Simulation summary

DFT-r2SCAN gives ZnSc6S4 (space group Cmcm) an electric field gradient V_zz at Zn of -1.69 ×10²¹ V/m², an EFG asymmetry parameter η at the Zn site of 0.90, a magnitude of the Zn quadrupole coupling constant of 4.99 MHz and a highest-frequency Zn NQR line of 1.34 MHz.
r2SCAN+rVV10 predicts that ordered CdTe0.75Se0.25 (space group P-43m) has an electric field gradient V_zz at Cd of -0.45 ×10²¹ V/m², an EFG asymmetry parameter η at the Cd site of 0.00, an electric field gradient V_zz at Te of -6.27 ×10²¹ V/m², an EFG asymmetry parameter η at the Te site of 0.00 and an electric field gradient V_zz at Se of 0.00 ×10²¹ V/m².
DFT-r2SCAN predicts that Mn2Pt5Sn (space group Pbam) has an electric field gradient V_zz at Mn of -1.50 ×10²¹ V/m², an EFG asymmetry parameter η at the Mn site of 0.85, a magnitude of the Mn quadrupole coupling constant of 12.0 MHz, a highest-frequency Mn NQR line of 3.25 MHz, an electric field gradient V_zz at Sn of 7.13 ×10²¹ V/m² and an EFG asymmetry parameter η at the Sn site of 0.42.
DFT-r2SCAN gives LaNi2 (space group C2/m) an electric field gradient V_zz at La of 10.3 ×10²¹ V/m², an EFG asymmetry parameter η at the La site of 0.76, a magnitude of the La quadrupole coupling constant of 51.4 MHz and a highest-frequency La NQR line of 10.3 MHz.
DFT-r2SCAN gives Ag3SeS (space group C2/m) an electric field gradient V_zz at Se of 13.9 ×10²¹ V/m², an EFG asymmetry parameter η at the Se site of 0.64, an electric field gradient V_zz at S of 8.00 ×10²¹ V/m², an EFG asymmetry parameter η at the S site of 0.23, a magnitude of the S quadrupole coupling constant of 13.4 MHz and a highest-frequency S NQR line of 6.77 MHz.
r2SCAN+U gives CaNi2(VO)2(PO4)4 (space group Pmc2_1) an electric field gradient V_zz at Ca of 2.91 ×10²¹ V/m², an EFG asymmetry parameter η at the Ca site of 0.26, a magnitude of the Ca quadrupole coupling constant of 2.87 MHz, a highest-frequency Ca NQR line of 0.611 MHz, an electric field gradient V_zz at Ni of -7.31 ×10²¹ V/m² and an EFG asymmetry parameter η at the Ni site of 0.86.
r2SCAN+U predicts that Sc6NpO12 (space group R-3) has an electric field gradient V_zz at Sc of -4.04 ×10²¹ V/m², an EFG asymmetry parameter η at the Sc site of 0.66, a magnitude of the Sc quadrupole coupling constant of 21.5 MHz and a highest-frequency Sc NQR line of 4.39 MHz.
r2SCAN+U gives FeSc2NpO8 (space group Cmmm) an electric field gradient V_zz at Fe of -9.27 ×10²¹ V/m², an EFG asymmetry parameter η at the Fe site of 0.49, an electric field gradient V_zz at Sc of -2.77 ×10²¹ V/m², an EFG asymmetry parameter η at the Sc site of 0.62, a magnitude of the Sc quadrupole coupling constant of 14.7 MHz and a highest-frequency Sc NQR line of 3.03 MHz.
DFT-r2SCAN gives TaNiIr2 (space group P4/mmm) an electric field gradient V_zz at Ta of -7.46 ×10²¹ V/m², an EFG asymmetry parameter η at the Ta site of 0.00, a magnitude of the Ta quadrupole coupling constant of 572 MHz, a highest-frequency Ta NQR line of 123 MHz, an electric field gradient V_zz at Ni of 0.09 ×10²¹ V/m² and an EFG asymmetry parameter η at the Ni site of 0.00.
r2SCAN+rVV10 gives LiBa2Pd4Bi3 (space group P-4m2) an electric field gradient V_zz at Li of 0.12 ×10²¹ V/m², an EFG asymmetry parameter η at the Li site of 0.00, a magnitude of the Li quadrupole coupling constant of 0.114 MHz, a highest-frequency Li NQR line of 0.057 MHz, an electric field gradient V_zz at Ba of 2.97 ×10²¹ V/m² and an EFG asymmetry parameter η at the Ba site of 0.90.
DFT-r2SCAN gives Fe3Co2 (space group R-3m) an electric field gradient V_zz at Co of 0.90 ×10²¹ V/m², an EFG asymmetry parameter η at the Co site of 0.00, a magnitude of the Co quadrupole coupling constant of 9.17 MHz and a highest-frequency Co NQR line of 1.96 MHz.
r2SCAN+U gives MgMoF5 (space group P2_1/c) an electric field gradient V_zz at Mg of 2.16 ×10²¹ V/m², an EFG asymmetry parameter η at the Mg site of 0.87, a magnitude of the Mg quadrupole coupling constant of 10.4 MHz, a highest-frequency Mg NQR line of 2.81 MHz, an electric field gradient V_zz at Mo of 8.42 ×10²¹ V/m² and an EFG asymmetry parameter η at the Mo site of 0.21.
DFT-r2SCAN gives Y2PdGa (space group P2_1/m) an electric field gradient V_zz at Pd of 10.5 ×10²¹ V/m², an EFG asymmetry parameter η at the Pd site of 0.44, a magnitude of the Pd quadrupole coupling constant of 168 MHz, a highest-frequency Pd NQR line of 48.6 MHz, an electric field gradient V_zz at Ga of 5.29 ×10²¹ V/m² and an EFG asymmetry parameter η at the Ga site of 0.59.
r2SCAN+rVV10 gives K2NiTiSe4 (space group C2/c) an electric field gradient V_zz at Ni of 7.72 ×10²¹ V/m², an EFG asymmetry parameter η at the Ni site of 0.09, a magnitude of the Ni quadrupole coupling constant of 30.3 MHz, a highest-frequency Ni NQR line of 15.1 MHz, an electric field gradient V_zz at Ti of -1.83 ×10²¹ V/m² and an EFG asymmetry parameter η at the Ti site of 0.72.
DFT-r2SCAN gives Na3ErY2S6 (space group C2/m) an electric field gradient V_zz at Y of 1.56 ×10²¹ V/m² and an EFG asymmetry parameter η at the Y site of 0.01.
r2SCAN+rVV10 predicts that CsAgHfCl6 (space group P-31c) has an electric field gradient V_zz at Hf of -1.97 ×10²¹ V/m², an EFG asymmetry parameter η at the Hf site of 0.00, a magnitude of the Hf quadrupole coupling constant of 161 MHz, a highest-frequency Hf NQR line of 34.4 MHz, an electric field gradient V_zz at Cl of 5.73 ×10²¹ V/m² and an EFG asymmetry parameter η at the Cl site of 0.68.